Within r2SCAN, Ga4AsP3 (P-43m, #215) is found to have a ΔHf of -0.5 eV atom⁻¹.
Within Boltzmann equation in r²SCAN+U, V2SiO5 (Fddd, #70) (remark: without scattering by spins) is found to have a ratio of maximum to minimum directional lattice thermal conductivity at 300 K from the Boltzmann transport equation with r2SCAN+U of 2.47, a smallest principal value of the lattice thermal conductivity tensor at 300 K from the Boltzmann transport equation with r²SCAN+U of 6.87 W/mK and an average lattice thermal conductivity at 300 K (r2SCAN+U) of 13.2 W/mK.